Computed values

## adsorbed Ir monomer on compressively strained Cu(111) (1.5%, biaxial)
GGA-PBEsol results
remark: not checked against measurements
minimum activation energy for surface diffusion by hopping: 0.097 eV

## isolated Cu adatom on a pseudomorphic Ir monolayer on Ru(0001)
GGA-PBEsol results
remark: not checked against measurements; the added element's arrangement is assumed
minimum activation energy for surface diffusion by hopping: 0.136 eV

## a single W adatom on W(211)
RPBE results
remark: the same calculation in r2SCAN+rVV10 missed its lab check on barriers
minimum activation energy for surface diffusion by hopping: 0.807 eV
hopping diffusion barrier E_hop along the next-easiest direction after the easiest: 2.860 eV
adatom–surface atom exchange barrier, E_ex: 1.772 eV